First-principles data

clean AlSb(110), reaction PH2C(CH3)3(g) → PHC(CH3)3* + H* (dissociative adsorption; PHC(CH3)3 goes to the Al atom and H to the Sb atom) at two bonded surface atoms (bare Al and bare Sb), 1.61 nm² cell by r²SCAN+rVV10 => P-Al distance at the transition state (a bond that the reaction forms) 2.38 Å, H-Sb distance at the transition state (a bond that the reaction forms) 1.86 Å, P-H distance at the transition state (a bond that the reaction breaks) 1.98 Å, lower bound on the transition state's imaginary frequency 651 cm-1